DFT-LDA run on silver fluoride (space group P63/mmc), (10-10) surface, 5.3 Å film (remark: doubtful: the cell's symmetry or starting geometry may have kept it from a lower structure) finished: average DOS within approximately ±0.2 eV of the Fermi level = 0.311 states/eV per atom
DFT (PBEsol) run on HfPtPd2 (space group P4/mmm) (remark: doubtful: the average over energy may be far from the value at the Fermi level itself, and can even change the other way) finished: average DOS within approximately ±0.4 eV of the Fermi level = 0.332 states/eV per atom
r2SCAN meta-GGA run on Ta5Fe (space group P4/mmm), (1 1 0) surface, 6.7 Å film (remark: doubtful) finished: work function φ = 4.7 eV
SOGGA run on Ir2PtGe4 (space group C2/m), (001) surface, 5.6 Å film (remark: doubtful: it includes the strain energy of another functional's geometry) finished: E_surf = 1.5 J/m2
r2SCAN meta-GGA run on Ta2Mo (space group C2/m), (100) surface, 8.0 Å film finished: average DOS within approximately ±0.2 eV of the Fermi level = 1.032 states/eV per atom
r2SCAN+rVV10 run on TaW3Se5Te3 (space group P3m1) finished: average DOS within approximately ±0.4 eV of the Fermi level = 0.244 states/eV per atom
DFT (PBEsol) run on BaCu4P2 (space group R-3m) finished: average DOS within approximately ±0.2 eV of the Fermi level = 0.287 states/eV per atom, shear modulus (VRH average) = 28.81 GPa, Young's modulus E in the Hill approximation = 78.83 GPa, elastic constant C11 = 172.8 GPa, elastic constant C12 = 82.49 GPa, elastic constant C13 = 57.98 GPa
DFT-LDA run on YZnSn (space group P63/mmc), Pb(Sn), 1 in 12 (remark: doubtful: it includes the strain energy of another functional's geometry) finished: substitution energy = 0.4 eV
EAM (force field) run on TiPd2 (space group I4/mmm), (001) surface, 8.6 Å film finished: E_surf = 1.6 J/m2
HSE06 hybrid DFT run on UCu2P2 (space group P-3m1), (11-20) surface, 7.7 Å film (remark: doubtful) finished: computed electronic band gap = 0.6 eV
HSE06 hybrid DFT run on RuBiAs (space group P21/c), (001) surface, 9.0 Å film finished: average DOS within approximately ±0.2 eV of the Fermi level = 0.512 states/eV per atom
r2SCAN meta-GGA run on SrCaNi3 (space group P3m1), (11-20) surface, 4.0 Å film finished: E_surf = 1.0 J/m2
r2SCAN meta-GGA run on LiYbPb, (11-20) slab, about 10 Å thick, with Ag for the outermost Li finished: work function φ = 3.9 eV
DFT (PBEsol) run on Ru4AuAl5 (space group P4/mmm), (1 1 0) surface, 4.3 Å film finished: work function φ = 4.8 eV
r2SCAN+D3(BJ) run on H6CdI2C2N2O2 (space group P-1), neutral I vacancy, 30-atom cell (remark: doubtful: the cell isn't fully relaxed) finished: total spin magnetic moment of the cell = 1 μ_B, maximum atom-resolved spin moment = 0.280 μ_B
DFT (PBEsol) run on Mg4Zn3 (space group P6/mmm), In(Mg) (14-fold site), 1 in 24 finished: substitution energy = 0.1 eV
OFR2 run on TaRu3Si2 (space group P4/mmm) (remark: doubtful: the average over energy may be far from the value at the Fermi level itself, and can even change the other way) finished: average DOS within approximately ±0.4 eV of the Fermi level = 0.524 states/eV per atom
DFT (PBEsol) run on ScCu9In2 (space group C2/m), neutral V(Cu) (site 1 of 3), 36-atom cell finished: average DOS within approximately ±0.4 eV of the Fermi level = 0.486 states/eV per atom
TM run on MoNi3 (space group Pm-3n), neutral V(Mo), 32-atom cell, Ni-rich (remark: doubtful: it includes the strain energy of another functional's geometry) finished: defect formation enthalpy ΔHf = 3.1 eV
r2SCAN meta-GGA run on Mg2Rh (space group P-62m), (10-10) surface, 19.4 Å film finished: computed electronic band gap = 0.0 eV
MN15 run on Rb4CdCl6 (space group R-3c), Cs(Rb) (8-fold site), 1 in 16 finished: computed widest band gap in the vicinity of the Fermi level = 6.480 eV, computed HOMO-LUMO gap = 6.480 eV
DFT (PBEsol) run on Zr2PtGe, (010) film, about 8 Å thick (on the ordered crystal's own axes), with Au for the outermost Pt finished: average DOS within approximately ±0.2 eV of the Fermi level = 0.885 states/eV per atom
rev-vdW-DF2 run on NbSnS2Se2 (space group C2/m), sheet, 1 layer finished: work function φ = 5.7 eV
r2SCAN meta-GGA run on Mg2In9Ga (space group P4/mmm) finished: formation enthalpy = 0.0 eV/atom
r2SCAN meta-GGA run on HfNbMn2 (space group P4/mmm), Zr(Nb), 1 in 8 finished: substitution energy = 0.4 eV
HISS run on In5GaP6 (space group C2) finished: electron effective mass = 0.10 m_0
MACE-MPA-0 (machine-learned potential) run on YMo3WCu3O12 (space group R-3) finished: atomic volume = 12 Å3/atom
PET-OMat-S (machine-learned potential) run on dititanium carbide (space group I41/amd), Cu(Ti), 1 in 16 finished: substitution energy = 2.4 eV
DFT (PBEsol) run on La2Au2Ga (space group P4/mbm), (1 0 0) surface, 3.9 Å film finished: E_surf = 1.1 J/m2
GAM run on Mg2TiSn (space group P4/mmm), Pb(Mg), 1 in 16 finished: average DOS within approximately ±0.4 eV of the Fermi level = 0.731 states/eV per atom
SevenNet-0 (machine-learned potential) run on Fe3Al2Ge (space group P63/mmc) finished: bulk elastic modulus = 175 GPa
r2SCAN meta-GGA run on Mg7ZnO8 (space group R-3m), In(Mg) (site 2 of 4), 14.3% In finished: unit-cell edge length a = 3.012 angstrom, cell parameter along the c axis = 60.52 angstrom, ⟨dNN⟩ (dopant site, 6-fold coordination) = 2.412 angstrom, relative change in volume per atom = 6.503 %